* CoCu3(010) slab (C2/m), 7.4 Å thick: HISS density of electronic states g(E) within roughly 0.2 eV on either side of the Fermi level 0.269 states/eV per atom, spin polarization P close to the Fermi level -1.50 %, largest local magnetic moment (spin contribution) 1.977 μB
* SrRuFeO6 (P312), (11-20) surface, 7.6 Å film: r²SCAN ionisation energy 6.19 eV
* WMo2CrN4 (P3m1), Ti_Cr (site 2 of 2), 16.7% Ti-doped: GGA-PBEsol density of electronic states g(E) within roughly 0.4 eV on either side of the Fermi level 0.469 states/eV per atom
* Na2AgCl3 (C2/m), Zn_Ag, sublattice concentration 1/5: r²SCAN M_tot per cell 0.999 μB, largest local magnetic moment (spin contribution) 0.405 μB
* Co7Cu (Fm-3m): mBEEF density of electronic states g(E) within roughly 0.4 eV on either side of the Fermi level 0.845 states/eV per atom, spin polarization P close to the Fermi level -69.30 %, largest local magnetic moment (spin contribution) 1.845 μB
* In7PAs6 (P1): HSE theoretical widest gap in the density of states around E_F 0.527 eV, theoretical ε(lowest unoccupied) − ε(highest occupied) 0.527 eV
* Mg3Y4Ir (P4/mmm), V_Ir^{0}, supercell of 32 atoms: r2SCAN+SOC density of electronic states g(E) within roughly 0.4 eV on either side of the Fermi level 0.834 states/eV per atom
* chalcopyrite CuGaS2, Ti_Ga, 25% Ti-doped: GGA-PBEsol M_tot per cell 1 μB, largest local magnetic moment (spin contribution) 0.704 μB
* ordered K1.5Na0.5O (P-3m1): HSE theoretical band gap 1.43 eV
* CsRbLi2Mo2O8 (P3): HSE formation energy per atom -2.17 eV atom⁻¹
* VW8Mo4 (R-3m), (10-11) surface, 11.4 Å film: r²SCAN density of electronic states g(E) within roughly 0.2 eV on either side of the Fermi level 0.663 states/eV per atom
* Y3Ag2Al(10-10) slab (P-3m1), 17.5 Å thick: r2SCAN+SOC surface energy 1.16 J/m2